Ho2 O4 S1 Si1 (Pbcm); r²SCAN; electron effective mass along [010]: 0.31 m0; effective electron mass in the a direction: 0.93 m0; effective mass of electrons along the crystallographic c axis: 1.3 m0
AgAlP2S6 (Fdd2); r²SCAN; effective mass of electrons along the crystallographic c axis: 0.38 m0; electron effective mass along [010]: 2.5 m0; effective electron mass in the a direction: 2.6 m0